Calculated properties

Q: What does ωB97M-V/SMD//B3LYP-D4 with no outer waters give for [Pb(C₂H₃N₃)(H₂O)₅]2+ in water (distorted pentagonal pyramidal, singlet, ligand bound by 1 ring N, protonated at ring N; ligand, in any protonation state: 1,2,4-triazole)?
A: The Pb–ligand Wiberg bond order (ring N donor) is 0.38, the minimum lead–water Wiberg bond index is 0.17 and the largest Pb–O(water) Wiberg bond index is 0.19.